* breaking of the Si-O bond in a cluster model of SiO<sub>2</sub>, SiF<sub>3</sub>-OSiH<sub>3</sub>, on reaction with F⁻ in the aqueous phase, 2 further explicit waters, etchant at 1 mol/L, associative path: ωB97M-V/SMD//B3LYP-D4 (remark: this method missed its lab check; no saddle was found, so a constrained structure stands in for it) electronic energy of TS1 (Si–F bond formation) relative to the isolated reactants -28.3 kJ/mol